formula	space group	method	E_f [eV per atom]
AuGaZrO₄	P1̄, #2	DFT-r2SCAN	-2.2